Simulation summary

HSE06 hybrid DFT run on 4H-SiC, Hg-on-Si substitution, lowest-energy structure taken separately for each charge (remark: not checked against measurements) finished: transition level above the valence band top at a hydrostatic volume change of -1.5% (0/-1) = 1.172 eV, transition level above the valence band top at a hydrostatic volume change of +1.5% (0/-1) = 1.147 eV, transition level above the valence band top at -2% biaxial strain in the (001) plane (0/-1) = 1.195 eV, transition level above the valence band top at +2% biaxial strain in the (001) plane (0/-1) = 0.955 eV, transition level above the valence band top at -1% strain under uniaxial stress along [100] in the most favourable orientation (0/-1) = 1.083 eV, transition level above the valence band top at +1% strain under uniaxial stress along [100] in the most favourable orientation (0/-1) = 1.063 eV
HSE06 hybrid DFT run on beta-Si₃N₄, Al-on-Si substitution, lowest-energy structure taken separately for each charge (remark: the supercell may bias an open shell's anisotropy; not checked against measurements) finished: transition level above the valence band top at a hydrostatic volume change of -1.5% (0/-1) = 0.585 eV, transition level above the valence band top at a hydrostatic volume change of +1.5% (0/-1) = 0.598 eV, transition level above the valence band top at -2% biaxial strain in the (001) plane (0/-1) = 0.456 eV, transition level above the valence band top at +2% biaxial strain in the (001) plane (0/-1) = 0.752 eV, transition level above the valence band top at -1% strain under uniaxial stress along [100] in the most favourable orientation (0/-1) = 0.575 eV, transition level above the valence band top at +1% strain under uniaxial stress along [100] in the most favourable orientation (0/-1) = 0.615 eV
HSE06 hybrid DFT run on diamond cubic Si (Fd-3m), interstitial N, in its lowest form at each charge finished: transition level above the valence band top at a hydrostatic volume change of -1.5% (0/-1) = 0.934 eV, transition level above the valence band top at a hydrostatic volume change of +1.5% (0/-1) = 0.827 eV, transition level above the valence band top at +2% biaxial strain in the (001) plane in the most favourable orientation (0/-1) = 0.799 eV, transition level above the valence band top at -1% strain under uniaxial stress along [110] in the most favourable orientation (0/-1) = 0.924 eV, transition level above the valence band top at +1% strain under uniaxial stress along [110] in the most favourable orientation (0/-1) = 0.805 eV
HSE06 hybrid DFT run on monoclinic HfO₂ (P2₁/c, monoclinic), Li at an interstitial site neighboring a N-on-O substitution, lowest-energy structure taken separately for each charge (remark: the pair may not be bound; its two charges lie on unlike sites or axes; not checked against measurements) finished: transition level above the valence band top at a hydrostatic volume change of -1.5% (+2/0) = 1.442 eV, transition level above the valence band top at a hydrostatic volume change of +1.5% (+2/0) = 1.478 eV, transition level above the valence band top at -2% biaxial strain in the (001) plane (+2/0) = 1.530 eV, transition level above the valence band top at -1% strain under uniaxial stress along [100] (+2/0) = 1.487 eV, transition level above the valence band top at +1% strain under uniaxial stress along [100] (+2/0) = 1.424 eV
HSE06 hybrid DFT run on bixbyite In₂O₃, N-on-O substitution, lowest-energy structure taken separately for each charge (remark: the supercell may bias an open shell's anisotropy; not checked against measurements) finished: transition level above the valence band top at a hydrostatic volume change of -1.5% (0/-1) = 1.941 eV, transition level above the valence band top at a hydrostatic volume change of +1.5% (0/-1) = 1.912 eV, transition level above the valence band top at -2% biaxial strain in the (001) plane in the most favourable orientation (0/-1) = 1.964 eV, transition level above the valence band top at +2% biaxial strain in the (001) plane in the most favourable orientation (0/-1) = 1.918 eV, transition level above the valence band top at -1% strain under uniaxial stress along [110] in the most favourable orientation (0/-1) = 1.933 eV, transition level above the valence band top at +1% strain under uniaxial stress along [110] in the most favourable orientation (0/-1) = 1.938 eV
HSE06 hybrid DFT run on wurtzite AlN, Au-on-Al substitution, lowest-energy structure taken separately for each charge (remark: not checked against measurements) finished: transition level above the valence band top at a hydrostatic volume change of -1.5% (-1/-2) = 2.778 eV, transition level above the valence band top at a hydrostatic volume change of +1.5% (-1/-2) = 2.725 eV, transition level above the valence band top at -2% biaxial strain in the (001) plane (-1/-2) = 2.854 eV, transition level above the valence band top at +2% biaxial strain in the (001) plane (-1/-2) = 2.588 eV, transition level above the valence band top at -1% strain under uniaxial stress along [100] in the most favourable orientation (-1/-2) = 2.781 eV, transition level above the valence band top at +1% strain under uniaxial stress along [100] in the most favourable orientation (-1/-2) = 2.727 eV
HSE06 hybrid DFT run on monoclinic ZrO2 (P21/c), F on O's site next to Si on Zr's site, in its lowest form at each charge (remark: its two charges lie on unlike sites or axes; not checked against measurements) finished: transition level above the valence band top at a hydrostatic volume change of -1.5% (+1/-1) = 4.853 eV, transition level above the valence band top at a hydrostatic volume change of +1.5% (+1/-1) = 4.661 eV, transition level above the valence band top at -2% biaxial strain in the (001) plane (+1/-1) = 5.080 eV, transition level above the valence band top at +2% biaxial strain in the (001) plane (+1/-1) = 4.484 eV, transition level above the valence band top at -1% strain under uniaxial stress along [100] (+1/-1) = 4.827 eV, transition level above the valence band top at +1% strain under uniaxial stress along [100] (+1/-1) = 4.665 eV
HSE06 hybrid DFT run on cubic diamond (C), nitrogen-vacancy (NV) center, lowest-energy structure taken separately for each charge finished: transition level above the valence band top at a hydrostatic volume change of -1.5% (+1/0) = 0.886 eV, transition level above the valence band top at a hydrostatic volume change of +1.5% (+1/0) = 0.844 eV, transition level above the valence band top at -2% biaxial strain in the (001) plane in the most favourable orientation (+1/0) = 0.711 eV, transition level above the valence band top at +2% biaxial strain in the (001) plane in the most favourable orientation (+1/0) = 0.501 eV, transition level above the valence band top at -1% strain under uniaxial stress along [110] in the most favourable orientation (+1/0) = 0.826 eV, transition level above the valence band top at +1% strain under uniaxial stress along [110] in the most favourable orientation (+1/0) = 0.817 eV
HSE06 hybrid DFT run on β-Ga2O3 (C2/m), Sn on Ga's site next to a vacancy of Ga, in its lowest form at each charge (remark: the supercell may bias an open shell's anisotropy; its two charges lie on unlike sites or axes; not checked against measurements) finished: transition level above the valence band top at a hydrostatic volume change of -1.5% (0/-2) = 1.793 eV, transition level above the valence band top at a hydrostatic volume change of +1.5% (0/-2) = 1.707 eV, transition level above the valence band top at -2% biaxial strain in the (001) plane (0/-2) = 1.770 eV, transition level above the valence band top at +2% biaxial strain in the (001) plane (0/-2) = 1.559 eV, transition level above the valence band top at -1% strain under uniaxial stress along [100] (0/-2) = 1.776 eV, transition level above the valence band top at +1% strain under uniaxial stress along [100] (0/-2) = 1.715 eV
HSE06 hybrid DFT run on CuAu-I ordered In₀.₅Ga₀.₅As (P-4m2, tetragonal), Ru-on-Ga substitution, ordered alloy, lowest-energy configuration for each charge state (remark: not checked against measurements) finished: transition level above the valence band top at a hydrostatic volume change of -1.5% (+1/0) = 0.510 eV, transition level above the valence band top at -2% biaxial strain in the (001) plane (+1/0) = 0.513 eV, transition level above the valence band top at -1% strain under uniaxial stress along [100] of the tetragonal cell in the most favourable orientation (+1/0) = 0.444 eV, transition level above the valence band top at +1% strain under uniaxial stress along [100] of the tetragonal cell in the most favourable orientation (+1/0) = 0.452 eV
HSE06 hybrid DFT run on wurtzite GaN (P6₃mc, hexagonal), Ga-on-N antisite, lowest-energy structure taken separately for each charge (remark: not checked against measurements) finished: transition level above the valence band top at a hydrostatic volume change of -1.5% (+1/0) = 2.165 eV, transition level above the valence band top at a hydrostatic volume change of +1.5% (+1/0) = 2.143 eV, transition level above the valence band top at -2% biaxial strain in the (001) plane (+1/0) = 1.902 eV, transition level above the valence band top at +2% biaxial strain in the (001) plane (+1/0) = 2.212 eV, transition level above the valence band top at -1% strain under uniaxial stress along [100] in the most favourable orientation (+1/0) = 2.076 eV, transition level above the valence band top at +1% strain under uniaxial stress along [100] in the most favourable orientation (+1/0) = 2.153 eV
HSE06 hybrid DFT run on rutile SnO₂, Cu-on-Sn substitution, lowest-energy structure taken separately for each charge (remark: the spin is unsure; the supercell may bias an open shell's anisotropy; not checked against measurements) finished: transition level above the valence band top at a hydrostatic volume change of -1.5% (+1/0) = 0.355 eV, transition level above the valence band top at a hydrostatic volume change of +1.5% (+1/0) = 0.434 eV, transition level above the valence band top at -2% biaxial strain in the (001) plane (+1/0) = 0.279 eV, transition level above the valence band top at +2% biaxial strain in the (001) plane (+1/0) = 0.526 eV, transition level above the valence band top at -1% strain under uniaxial stress along [100] (+1/0) = 0.386 eV, transition level above the valence band top at +1% strain under uniaxial stress along [100] (+1/0) = 0.409 eV